First-principles data

r2SCAN+rVV10 predicts that layered hexagonal (held flat) ZnO with Hf on 4.17% of the cation sites and compensating vacancies on 4.17% of the cation sites (stress-free, one quasi-random Zn44Hf2O48 cell) has a crystal volume per cation-sublattice site of 22.60 Å3 and a c/a ratio of 1.299.
LAK on r2SCAN geometries gives an O atom (bonded to 1 In, 2 Ga and 1 Zn; 3.33 Å from the defect) at interstitial H (charge -1; as H on metal; nearest metals Zn at 1.7 Å, Zn at 1.9 Å, In at 2.3 Å, Ga at 2.4 Å and Zn at 3.1 Å) in amorphous InGaZnO_x (In/Ga/Zn molar ratio 5/1/3) (remark: such values missed their lab check; a learned potential made the glass; usually not the lowest form at this charge) a NQCC C_Q for ¹⁷O of -3.18 MHz.
rev-vdW-DF2 predicts that the decomposition of adsorbed SiF2CH3 to adsorbed SiFCH3 and adsorbed F on silicon-terminated HfSi(210) (indexed with b < c < a) has a Si–F distance in the transition state, breaking bond of 2.37 Å, a rigid-slab imaginary frequency at the first-order saddle point, given as a positive number of 145 cm^-1, a Q_ads^TS (Bader, net) of -0.87 e and an E_ZPE(TS) − E_ZPE(IS) of -0.02 eV.
PBEsol ΔSCF on r2SCAN geometries gives Ga on Ge's site next to a vacancy of Ge in diamond-cubic Ge [Fd-3m] (at the measured lattice, charge -3, atom: Ga with 3 Ge at 2.42 to 2.43 Å, part of the defect) (remark: such values missed their lab check, which had only other elements; one k-point can split like atoms by about 0.3 eV; less sure, as charge may have moved towards the hole) a Ga 2p BE shift referenced to the gallium-on-germanium defect with charge -1 of 0.04 eV.
DFT-PBEsol gives a missing silicon atom paired with a tungsten interstitial (V_{Si}–W_{i}) in nickel disilicide (NiSi2) [No. 225] (in a hole beside the vacant site) (remark: not checked against measurements; the real crystal may never be dilute in its defects) a ΔE_f relative to substitutional W on the Si sublattice of -0.76 eV, a formation energy relative to the most stable W site in the extreme Ni-rich limit, where a native defect has zero formation energy of 0.02 eV, a formation energy relative to the most stable W site in the extreme Si-rich limit, where a native defect has zero formation energy of 1.74 eV and a formation energy above that of the most favorable W site, for chemical potentials at the middle of their allowed range of 0.67 eV.
ωB97M-V//r2SCAN+rVV10 gives the reaction Sn(OCH3)2* + F* + CH3OH(g) → Sn(OCH3)3* + HF(g) at a top Sn atom (originally bonded to 6 F) on SnF4(001) surface (1.65 nm² cell) (remark: not checked against measurements) an energy change on ligand uptake of 0.15 eV.
harmonic transition-state theory on RPBE//rev-vdW-DF2 gives the reaction Si2H6* → SiH3SiH2* + H* on Ni/Si-terminated NiSi(111) precovered with 1.3 iPr-amd per nm² (1.54 nm² cell, iPr-amd: N,N'-diisopropylacetamidinate) (remark: an adsorbed state may be short-lived; the layer rearranges into a higher form than its reference, and a lower one may exist; the barrier may be far too high, as the top wasn't joined to the reactant; no saddle, as the path falls straight to the products; the reactant is unbound in this method, so this means little) a base-10 logarithm of the forward reaction rate constant in s⁻¹ at 200 °C of 4.2, a base-10 logarithm of the forward reaction rate constant in s⁻¹ at 300 °C of 5.6 and a base-10 logarithm of the forward reaction rate constant in s⁻¹ at 400 °C of 6.5.
r2SCAN+rVV10 on rev-vdW-DF2 geometries predicts that an ordered monolayer of the carboxylic acid C13H26O2 (R-COOH → RCOO* + ½ H2, R = dodecyl) on uncovered β-Mo2N (001) surface (3.69 molecules per nm², 2 per cell) (remark: this kind of calculation missed its lab check; r2SCAN+rVV10's magnetism here may be an artefact; such changes were mostly too negative) has a coating-induced work function change of -0.87 eV.
DFT-r2SCAN gives a Ga atom (bonded to 4 O; 2.99 Å from the defect) at interstitial H (charge -1; as H on metal; nearest metals Zn at 1.7 Å, In at 2.0 Å, Ga at 3.0 Å, In at 3.3 Å and Zn at 3.4 Å) in amorphous InGaZnO_x (In/Ga/Zn molar ratio 3/2/1) (remark: not checked against measurements; a learned potential made the glass; usually not the lowest form at this charge; includes a lasting rearrangement of the glass; without the cell's charged background, about 0.2 eV higher per unit of positive charge; with the core hole its sign may differ) an initial-state Ga 1s core-level shift (CLS) from the mean Ga binding energy in the defect-free film of 0.33 eV and a defect-induced initial-state shift in the Ga 1s binding energy of the same atom of -0.01 eV.
HSE06 ΔSCF gives a C atom (bonded to 4 Si at 1.82 to 2.00 Å; 2.0 Å from the defect's centre; 0.3 Å into the 4H-SiC from the interface) at a Si dangling bond (backed by three C) (charge -1; at the interface) in a stack of SiO2/4H-SiC(1-100) (remark: atoms' shifts narrowly missed their lab check; one small model of the interface) a C 1s XPS chemical shift from the mean binding energy in the defect-free 4H-SiC interior of -0.89 eV.
RPBE//rev-vdW-DF2 predicts that the reaction CNH* → NH* + C* on Al-terminated D023-ZrAl3(110) has a forward activation barrier from the adsorbed reactant of 0.48 eV.
DFT-r2SCAN gives a Ga atom (neighbours O at 1.82, 1.84 and 1.87 Å; H at 1.58 Å; nearest metal Ga at 3.02 Å; 1.58 Å from the defect) at an O vacancy holding one H (charge +1; as H on metal; the missing O was bonded to 3 Ga; nearest metals Ga at 1.5 Å, Ga at 1.9 Å, Ga at 3.4 Å, Ga at 3.6 Å and Ga at 3.6 Å) in indium gallium oxide (amorphous, 1 In per 5 Ga) (remark: such values missed their lab check; a learned potential made the glass; includes a lasting rearrangement of the glass) a NQCC C_Q for Ga-71 of -15.8 MHz and an asymmetry parameter of the nuclear quadrupole interaction of 0.62.
PBEsol on HSE06 geometries gives a missing zinc atom paired with a substitutional silver impurity at the zinc site (V_{Zn}–Ag_{Zn}) in wurtzite zinc oxide (charge -2, spin 1/2, about Cs symmetry, nucleus: O with 2 Zn at 1.89 Å and 1 Ag at 1.97 Å, 1.97 Å from the atom with the most spin) a Fermi contact hyperfine coupling a_iso of ¹⁷O of -11.0 MHz, a ¹⁷O dipolar hyperfine coupling T (A∥ = a_iso + 2T) of -33.4 MHz and an integrated spin magnetization in the atom's Voronoi volume of 0.216 electrons.
RPBE ΔSCF on r2SCAN+rVV10 geometries predicts that a Si atom (bonded to 2 H, and to 4 Mo of the surface) of intact adsorbed SiH2 on bare Mo(110) (coverage 0.89 per nm²) (remark: its lab check passed, but had no case like this; at best metastable, as a reacted form is lower) has a BE(Si 2p3/2) relative to the Fermi edge with single-line experimental calibration of 99.19 eV.
PBEsol on HSE06 geometries predicts that Hf on Al's site next to N on O's site in α-Al2O3 [R-3c] (charge -1, spin 1/2, about C1 symmetry, nucleus: Al with 6 O at 1.81 to 1.99 Å, 3.58 Å from the atom with the most spin) (remark: the isotropic part lacks core polarization) has an isotropic hyperfine parameter a for ²⁷Al of 41.7 MHz and a ²⁷Al dipolar hyperfine coupling b (A_∥ = a_iso + 2b) of 0.68 MHz.
r2SCAN ΔSCF on r2SCAN+rVV10 geometries predicts that a surface Hf atom (bonded to 3 O and 4 F, and to O of the adsorbate; 2.1 Å below the adsorbate-free surface's top heavy atom) beside intact adsorbed CoCp(CO)2 on HfO2(-111) (monoclinic, fluorinated, F coverage 18.3 nm⁻²) (coverage 0.76 per nm²) (remark: its lab check passed, but had no case like this; the surface is metastable, as it has a lower form; its calibration, in a metal, may not carry over; a bond of the surface opens; less sure, as electrons probably drifted into a level that the hole pulls down; less sure for a transition metal in a compound) has a Hf 4f7/2 core ionization energy (relative to the vacuum level of the surface with no adsorbate, calibrated using one experimental peak) of 24.43 eV.